Computed values

Task: estimate the r2SCAN result for a Zn atom (bonded to 4 O; 3.59 Å from the defect) at an O vacancy (charge +2; the missing O was bonded to 3 In and 1 Ga; nearest metals In at 2.2 Å, In at 2.3 Å, In at 2.5 Å, Ga at 2.6 Å and Ga at 3.1 Å) in amorphous mixed oxide of indium, gallium and zinc in the atomic proportions 2:1:3 (remark: not checked against measurements; a learned potential made the glass; without the cell's charged background, about 0.2 eV higher per unit of positive charge; with the core hole its sign may differ).
Answer: initial-state Zn 1s binding-energy shift (relative to its element's mean in the defect-free film) -0.12 eV and initial-state Zn 1s binding-energy shift (relative to the same atom without the defect) -0.03 eV

Q: What does r2SCAN give for an extra O atom in amorphous WSi2 (mean over cells, at the highest saddle of the easiest endless path) (remark: a learned potential made the glass)?
A: The coordination number of O is 3.3.

Task: estimate the r2SCAN on HSE06 geometries result for Ru on Si's site in 4H-SiC (P63mc) (4H polytype, charge -1, spin 1/2, on the hexagonal site of Si, about Cs symmetry, nucleus: Si with 4 C at 1.86 to 1.90 Å, 3.09 Å from the atom with the most spin) (remark: the isotropic part lacks core polarization).
Answer: isotropic ²⁹Si hyperfine coupling a -22.1 MHz and axial ²⁹Si hyperfine coupling b (A∥ = a + 2b) -1.48 MHz

Task: estimate the HISS result for Cl-doped amorphous In-Zn-O (one Cl_O, In:Zn = 1:5) (at an O site originally bonded to Zn at 1.94 Å, Zn at 1.94 Å, Zn at 2.03 Å, Zn at 2.14 Å) (remark: a learned potential made the glass; not checked against measurements; one site in one model; includes a lasting rearrangement of the glass).
Answer: Fermi level, counted upwards from the conduction band minimum, at which the ion takes two electrons and parts into a neutral O vacancy and a distant ion (charge +1) 1.07 eV

Q: What does LAK on r2SCAN geometries give for an In atom (bonded to 6 O; 3.91 Å from the defect) at an O vacancy with one H 3.1 Å away (charge -1; as H on metal; the missing O was bonded to 4 In; the metals nearest to the vacant site are In at 1.7 Å, In at 1.9 Å, In at 2.2 Å, In at 3.1 Å and In at 3.7 Å) in amorphous mixed oxide of indium, gallium and zinc in the atomic proportions 10:1:1 (remark: such values missed their lab check, which had only other elements; a learned potential made the glass; it may ionize in a larger cell; metals trap two of the electrons, and in HSE06 such forms are almost never as stable as charge +1)?
A: The quadrupole coupling C_Q of ¹¹⁵In is 172 MHz.

Q: What does dielectric-dependent r2SCAN hybrid on r2SCAN geometries give for interstitial Hf at the Lomer edge dislocation in Si (Fd-3m) (Burgers vector 1/2⟨110⟩, line along ⟨110⟩, glide plane (001), core structure: 5/7 ring, one defect per 15.4 Å of line) (remark: the same calculation in r2SCAN missed its lab check; may be much too strong, as the cell's other dislocations add to the shear; the crystal between the cell's cores is strongly sheared)?
A: The binding energy to the dislocation (positive if they attract, Fermi level at mid-gap, charge 0 at the core and +1 in the bulk) is 1.67 eV.

Q: What does HISS give for interstitial hydrogen in amorphous gallium tin zinc oxide (Ga:Sn:Zn = 1:2:4) (12 sampled sites that can trap electrons, Fermi level at the conduction band minimum) (remark: a learned potential made the glass; not checked against measurements)?
A: The share of sites whose stable charge is +1 is 67 % and the share of sites whose stable charge is -1 is 33 %.

Task: estimate the r2SCAN result for a boron dopant on a gallium site complexed with a boron dopant on a gallium site in gallium nitride (GaN) (charge +1, C1 symmetry, local vibrational mode: the 13th highest of 13 found about its light atoms, mostly of atoms other than the defect's B and B, in a phonon gap) (remark: further local modes may be missing).
Answer: share of the mode's kinetic energy (on an N 1.60 Å from the defect's B) 0.54, share of the mode's kinetic energy (on the defect's B with the longer distance to its nearest N) 0.09, share of the mode's kinetic energy (on an N 1.65 Å from the defect's B) 0.09 and share of the mode's kinetic energy (on a nearby Ga) 0.07